Calculated properties

crystal  symmetry  theory  result
hexagonal Zr₂VRe₃  P6₃/mmc, hexagonal  DFT (PBE)  crystallographic density D_x 12.67 g/cm3; mean nearest-neighbour (NN) spacing 2.766 angstrom; unit cell dimension a 5.311 angstrom; lattice parameter c 8.497 angstrom; average distance from Zr to its 16 nearest neighbors 3.125 angstrom
orthorhombic SnSi₂Ge₃  Cmc2₁, orthorhombic  DFT (PBE)  crystallographic density D_x 4.494 g/cm3; mean nearest-neighbour (NN) spacing 2.462 angstrom; unit cell dimension a 12.23 angstrom; unit-cell parameter b 7.066 angstrom; lattice parameter c 6.720 angstrom; average distance from Si to its 4 nearest neighbors 2.429 angstrom
orthorhombic Al₂Sc₄InGaN₈  Cmmm, orthorhombic  DFT (PBEsol)  crystallographic density D_x 5.221 g/cm3; mean nearest-neighbour (NN) spacing 2.107 angstrom; unit cell dimension a 6.179 angstrom; unit-cell parameter b 8.847 angstrom; lattice parameter c 6.172 angstrom; average distance from In to its 6 nearest neighbors 2.304 angstrom
monoclinic MgZnGe₂O₆  C2/c, monoclinic  DFT (PBE)  crystallographic density D_x 4.719 g/cm3; mean nearest-neighbour (NN) spacing 1.819 angstrom; unit cell dimension a 9.896 angstrom; unit-cell parameter b 9.201 angstrom; lattice parameter c 5.273 angstrom; conventional unit cell angle β 104.0 deg
monoclinic Ba₃Pb₇Ge₂  C2/m, monoclinic  r2SCAN meta-GGA  crystallographic density D_x 8.541 g/cm3; mean nearest-neighbour (NN) spacing 3.203 angstrom; unit cell dimension a 12.81 angstrom; unit-cell parameter b 7.142 angstrom; lattice parameter c 9.574 angstrom; conventional unit cell angle β 117.0 deg
rhombohedral BiSbSe₃  R3m, rhombohedral  PBE+D3(BJ)  crystallographic density D_x 6.935 g/cm3; mean nearest-neighbour (NN) spacing 2.865 angstrom; unit cell dimension a 4.084 angstrom; lattice parameter c 28.23 angstrom; average distance from Se to its 3 nearest neighbors 2.885 angstrom
In3Ga2P3SbAs  Pm  DFT (PBE)  crystallographic density D_x 4.821 g/cm3; mean nearest-neighbour (NN) spacing 2.535 angstrom; unit cell dimension a 7.311 angstrom; unit-cell parameter b 4.217 angstrom; lattice parameter c 17.45 angstrom; conventional unit cell angle β 98.03 deg
ScTiN2  P4/mmm  DFT (PBE)  crystallographic density D_x 4.791 g/cm3; mean nearest-neighbour (NN) spacing 2.184 angstrom; average distance from Sc to its 6 nearest neighbors 2.188 angstrom; average distance from Ti to its 6 nearest neighbors 2.188 angstrom
orthorhombic Zn₂Cd₂S₃Se  Amm2, orthorhombic  DFT (PBE)  crystallographic density D_x 4.630 g/cm3; mean nearest-neighbour (NN) spacing 2.439 angstrom; unit cell dimension a 4.034 angstrom; unit-cell parameter b 8.120 angstrom; lattice parameter c 11.62 angstrom; average distance from Zn to its 4 nearest neighbors 2.411 angstrom
monoclinic Ag₃NbO₄  C2/c, monoclinic  DFT (PBEsol)  crystallographic density D_x 6.710 g/cm3; mean nearest-neighbour (NN) spacing 1.971 angstrom; unit cell dimension a 9.827 angstrom; unit-cell parameter b 5.088 angstrom; lattice parameter c 10.53 angstrom; conventional unit cell angle β 115.4 deg
Lu4O3S3  Pm  DFT (PBEsol)  crystallographic density D_x 8.059 g/cm3; mean nearest-neighbour (NN) spacing 2.322 angstrom; unit cell dimension a 6.274 angstrom; unit-cell parameter b 3.676 angstrom; lattice parameter c 7.570 angstrom; conventional unit cell angle β 95.00 deg
monoclinic Cs₃RbGa₄S₈  C2, monoclinic  r2SCAN meta-GGA  crystallographic density D_x 3.426 g/cm3; mean nearest-neighbour (NN) spacing 2.624 angstrom; unit cell dimension a 11.23 angstrom; unit-cell parameter b 12.16 angstrom; lattice parameter c 7.479 angstrom; conventional unit cell angle β 104.6 deg